Simulation summary

Within r²SCAN, an O atom (bonded to 2 In and 2 Zn; 2.60 Å from the defect) at interstitial H (charge -1; as a hydroxyl; nearest metals Ga at 2.3 Å, In at 2.8 Å, In at 2.9 Å, In at 3.2 Å and In at 3.3 Å) in amorphous InGaZnO4 (a-InGaZnO4) (remark: such values missed their lab check; a learned potential made the glass; it may ionize in a larger cell; metals trap two of the electrons, and in HSE06 such forms are almost never as stable as charge +1) is found to have a ¹⁷O QCC (C_Q) of -1.38 MHz and an asymmetry ηQ of the quadrupole coupling tensor of 0.34.